First-principles data

an O vacancy near the interface of an amorphous SiO₂ layer on a MoS₂ monolayer (7.3 Å deep in the a-SiO₂ layer measured from interface 2, bonded to 2 Si) was studied in TASK (remark: one site in one model; not converged with the cell's size; the same calculation in HSE06 missed its lab check), where its E(+2/0) − E_v, 1L-MoS₂ equals 0.07 eV.
Within HISS, S-on-O substitution near the interface between an amorphous HfO₂ overlayer and a MoS₂ monolayer (1.4 Å deep in the a-HfO₂ layer measured from interface 2, bonded to 3 Hf) (remark: one site in one model; one charge is only metastable; includes a wider rearrangement of the stack; the same calculation in HSE06 missed its lab check) is found to have an E(+2/+1) − E_v, 1L-MoS₂ of 2.94 eV.
Within r2SCAN+rVV10, the sulfur vacancy with added NH near the interface of amorphous Al₂O₃ on monolayer MoS₂ (at a depth of 1.5 Å in single-layer MoS₂ from interface 1) (remark: one site in one model; the passivant doesn't stay bonded at the defect; the same calculation in HSE06 missed its lab check) is found to have an E(+2/+1) − E_v, 1L-MoS₂ of 0.06 eV and an E(+2/0) − E_v, 1L-MoS₂ of 0.02 eV.
an S vacancy near the interface of h-BN on monolayer MoS2 (1.5 Å into the monolayer MoS2 from interface 1) was studied in TASK (remark: one site in one model; one charge is only metastable; the defect moves or rebonds away from this site; includes a wider rearrangement of the stack; the same calculation in HSE06 missed its lab check), where its E(+1/0) − E_v, 1L-MoS₂ equals -0.11 eV.